formula  space group  functional  remark  ΔE$_f$ [eV atom⁻¹]
Ga$_2$GePd$_2$  P-3m1  LDA  -  -0.44
AuCa$_2$Mg$_3$  R-3m  GGA-PBEsol  -  -0.32
PbSSe  Ima2  TPSS  -  -0.35
Ag$_3$Pt$_5$  R-3m  r²SCAN  -  -0.05
ordered Cs$_{0.5}$Rb$_{0.5}$InBr$_3$  Cm  AM05  doubtful: it includes the strain energy of another functional's geometry  -1.26
Al5P3As2  R3m  PET-MAD-S 1.6 (machine-learned potential)  -  -0.68
Nb$_3$Ta$_2$W  Amm2  vdW-DF3-opt2  doubtful: it includes the strain energy of another functional's geometry  -0.02
Ca4Zn4SiGe3  Imm2  r²SCAN  -  -0.60
HfIn$_2$  P4/mmm  RPA@r²SCAN  -  -0.10
TiPt2Cu  I4/mmm  PET-OMAD-S (machine-learned potential)  -  -0.77
S$_2$Se$_4$Ti$_2$Zr  C2/m  rVV10  -  -1.27
AlBGaP$_3$  P3m1  r²SCAN  -  -0.34
CsAgCdO2  C2/m  WC  doubtful: it includes the strain energy of another functional's geometry  -0.87
PdPt$_7$  Fm-3m  HSE06  -  -0.03
CaPbSSe  R3m  PET-OMAD-S (machine-learned potential)  -  -1.31
ordered Hf$_{1.5}$Zr$_{0.5}$NbN$_3$  P-6m2  r²SCAN  -  -1.65